Simulation summary

Within rev-vdW-DF2, the reaction Al(CH3CH(CH2)CH3)2* → Al(CH3CH(CH2)CH3)* + CH3CH(CH2)CH3* on Al-terminated D023-ZrAl3(110) (remark: this method puts whole depositions too far uphill) is found to have a ΔE of reaction with adsorbates at infinite separation of -0.08 eV.